Calculated properties

| Formula | Space group | Theory | Result |
|---|---|---|---|
| YTh2P3 | Immm, #71 | r2SCAN | optical dielectric constant (real part, 633 nm) 5.7; imaginary relative permittivity (2nk) at 633 nm 2.7 |
| picromerite (K2Mg(SO4)2·6H2O) | - | r2SCAN | theoretical min. direct gap 5.93 eV |